Formula	Case	Theory	Remark	Result
interface between Si₄O₅N₂ and Si(001)	Si dangling bond (backed by three Si, a centre of the Pb family) near the interface, 0.9 Å into the Si from interface 1, total charge +1, reaction: Si-H → bare Si + H in a nearby bond	HISS	one path at one site in one model; the same calculation in HSE06 missed its lab check	energy of the transition state relative to the neutral passivated site alone and a hole at the valence edge of Si 2.07 eV
a Si dangling bond (backed by two Si and one O) near the interface of SiO2 on Si(001)	1.2 Å into the Si from interface 1, total charge +1, reaction: Si-H → bare Si + H in a nearby bond	DFT-r2SCAN	one path at one site in one model; the same calculation in HSE06 missed its lab check	energy of the transition state relative to the neutral passivated site alone and a hole at the valence edge of Si 2.64 eV; energy of the final state relative to the neutral passivated site alone and a hole at the valence edge of Si 2.20 eV
•Si≡Si3 defect near the Si₂N₂O/Si(001) interface	1.0 Å into the Si from interface 2, total charge +1, reaction: Si-H → bare Si + H in a nearby bond	DFT-r2SCAN	one path at one site in one model; the same calculation in HSE06 missed its lab check	energy of the transition state relative to the neutral passivated site alone and a hole at the valence edge of Si 2.21 eV
near-interface Si dangling bond (back bonds: 2 Si, 1 O) in a HfO₂/SiO₂/Si(001) stack	0.5 Å into the Si from interface 4, the lower (001) face of Si against SiO2, total charge +1, reaction: Si-F → bare Si + F in a nearby bond	DFT-HSE06	one path at one site in one model; not checked against measurements	energy of the transition state relative to the neutral passivated site alone and a hole at the valence edge of Si 2.77 eV; energy of the final state relative to the neutral passivated site alone and a hole at the valence edge of Si 1.61 eV